| Formula | Symmetry | Case | Method | Remark | Result |
|---|---|---|---|---|---|
| SnSSe | C2/m | two-dimensional structure, 1 layer | HSE06+BSE | - | binding energy of the lowest direct exciton 0.705 eV |
| NaCa3RuO6 | R-3c | Ir on the Ru site (Ir_Ru), 1 in 4 | r2SCAN | not the ground state | calculated widest gap near the Fermi level 0.325 eV; calculated gap between filled and empty levels 0.325 eV |
| zircon-type LuVO4 | I41/amd | In substituting for Lu, 1 in 6 | r2SCAN | - | lattice constant a 6.985 Å; lattice constant c 6.227 Å; mean distance from the doped site to its 8 nearest neighbours 2.323 Å; change in volume per atom -0.704 % |
| TiMo8 | I4/mmm | (110) surface plane, 13.3 Å film | EAM (force field) | - | surface energy 2.2 J/m2 |